[DFT-r2SCAN] underdense amorphous InGaZnO4 of density 4.75 g/cm³, O atom (bonded to 1 In, 1 Ga and 1 Zn at 1.78 to 2.06 Å), undefected host, quenched structure no. 1 (remark: such values missed their lab check; a learned potential made the glass): NQCC C_Q for ¹⁷O = 4.61 MHz, quadrupolar asymmetry parameter ηQ = 0.68